DFT results

| Formula | Case | Functional | Remark | Result |
|---|---|---|---|---|
| a 5-layer stack of H-MoTe2 in AbA BcB CaC AbA CaC stacking | sites lettered from the bottom, anions in capitals | DFT-LDA | not checked against measurements | spacing between the facing atomic planes of layers 1 and 2 (from the bottom) 3.330 Å; spacing between the facing atomic planes of layers 2 and 3 (from the bottom) 3.339 Å; spacing between the facing atomic planes of layers 3 and 4 (from the bottom) 3.339 Å; spacing between the facing atomic planes of layers 4 and 5 (from the bottom) 3.330 Å |
| a 4-layer stack of GaSe in AbbA BaaB AbbA BaaB stacking | sites lettered from the bottom, anions in capitals | optB86b-vdW | not checked against measurements; sensitive to the choice of valence shells | spacing between the facing atomic planes of layers 1 and 2 (from the bottom) 3.254 Å; spacing between the facing atomic planes of layers 2 and 3 (from the bottom) 3.246 Å; spacing between the facing atomic planes of layers 3 and 4 (from the bottom) 3.254 Å |
| 6-layer WSe2 (stacking AbA/CaC/AbA/CaC/AbA/BcB) | bottom-up stacking notation, uppercase anions | DFT-LDA | not checked against measurements | spacing between the facing atomic planes of layers 1 and 2 (from the bottom) 3.079 Å; spacing between the facing atomic planes of layers 2 and 3 (from the bottom) 3.086 Å; spacing between the facing atomic planes of layers 3 and 4 (from the bottom) 3.088 Å; spacing between the facing atomic planes of layers 4 and 5 (from the bottom) 3.087 Å; spacing between the facing atomic planes of layers 5 and 6 (from the bottom) 3.077 Å |
| 6-layer stack of BN in Ab Bc Ab Bc Ca Ab stacking | bottom-up stacking notation, uppercase anions | rev-vdW-DF2 | not checked against measurements | spacing between the facing atomic planes of layers 1 and 2 (from the bottom) 3.272 Å; spacing between the facing atomic planes of layers 2 and 3 (from the bottom) 3.258 Å; spacing between the facing atomic planes of layers 3 and 4 (from the bottom) 3.257 Å; spacing between the facing atomic planes of layers 4 and 5 (from the bottom) 3.261 Å; spacing between the facing atomic planes of layers 5 and 6 (from the bottom) 3.272 Å |
| a 3-layer stack of α-In2Se3-type Ga2Se3 (fourfold side up) in AcBbA BaCcB CbAaC stacking | sites lettered from the bottom, anions in capitals | optB86b-vdW | not checked against measurements; rough, as the gap is nearly or fully closed; sensitive to the choice of valence shells | spacing between the facing atomic planes of layers 1 and 2 (from the bottom) 3.196 Å; spacing between the facing atomic planes of layers 2 and 3 (from the bottom) 3.189 Å |